compound  method  equilibrium charge state at midgap [e]
Ni_ad on free-standing 1L 2H-WSe2 at ε_biax = −2%  rev-vdW-DF2  0.00